We ran r²SCAN on a Ga atom (bonded to 4 O; to 5 O without the defect; 2.27 Å from the defect) at an O vacancy holding one H (charge -1; as H on metal; the missing O was bonded to 2 Ga and 2 Zn; nearest metals Zn at 1.3 Å, Zn at 1.6 Å, Ga at 2.3 Å, In at 2.8 Å and Ga at 3.2 Å) in amorphous InGaZnO4 (cooled at 3 K/ps) (remark: such values missed their lab check; a learned potential made the glass; it may ionize in a larger cell; metals trap two of the electrons, and in HSE06 such forms are almost never as stable as charge +1) and found that its ⁷¹Ga QCC (C_Q) is 19.7 MHz and its asymmetry η$_Q$ of the quadrupole coupling tensor is 0.36.
We ran r²SCAN on an O atom (bonded to 1 Ga and 3 Zn at 1.88 to 2.05 Å) in amorphous In-Ga-Zn oxide (In:Ga:Zn = 1:3:6) (defect-free, quenched sample 2) (remark: such values missed their lab check; a learned potential made the glass) and found that its electric quadrupole coupling constant C_Q of the O-17 nucleus is 3.01 MHz and its asymmetry η$_Q$ of the quadrupole coupling tensor is 0.46.